Within r²SCAN+rVV10//rev-vdW-DF2, the loss of one H atom from adsorbed CH₃CH₂CH₂CH₂ to the Ru(10-15) surface, leaving CH₃CH₂CHCH₂* and H* (remark: not checked against measurements) is found to have a reaction energy (each species adsorbed separately) of -0.74 eV.

Within r2SCAN meta-GGA, an In atom (neighbours O at 2.03, 2.11, 2.13 and 2.18 Å; nearest metal In at 3.23 Å; 2.34 Å from the defect) at an O vacancy (charge +1; the missing O was bonded to 3 In; nearest metals In at 2.0 Å, In at 2.0 Å, In at 2.3 Å, Zn at 3.4 Å and Zn at 3.5 Å) in amorphous In-Zn oxide (In:Zn = 5:1) (remark: a learned potential made the glass; it may ionize in a larger cell; this form is never the stable one in HSE06) is found to have a net s spin on the atom (in its PAW sphere) of 0.013 electrons, a net p spin on the atom (in its PAW sphere) of 0.003 electrons and a net d spin on the atom (in its PAW sphere) of 0.004 electrons.

Within HSE06 on r²SCAN geometries, an In atom (bonded to 5 O; 2.60 Å from the defect) at interstitial H (charge -1; as a hydroxyl; nearest metals Ga at 2.4 Å, Ga at 2.4 Å, In at 2.6 Å, In at 2.6 Å and Ga at 3.0 Å) in amorphous indium gallium zinc oxide with an atomic ratio of In:Ga:Zn = 1:3:2 (remark: such values missed their lab check, which had only other elements; a learned potential made the glass; it may ionize in a larger cell; metals trap two of the electrons, and in HSE06 such forms are almost never as stable as charge +1) is found to have a quadrupole coupling C_Q of ¹¹⁵In of 172 MHz.

Within rev-vdW-DF2, the band of the scissor of CH2 bonded to C and N (mixed with the antisymmetric deformation of CH3 bonded to C; antisymmetric deformation of CH3 bonded to N; 2 modes per cell) at the reacting site after the step Si-H* + Hf(NEtMe)4 → Si-Hf(NEtMe)3* + HNEtMe on H-saturated Si(100)-2×1 (two H per dimer, one on each Si) (simulation cell of 1.2 nm²) (remark: the product may have lower forms) is found to have a harmonic wavenumber (intensity-weighted mean) of 1442 cm-1.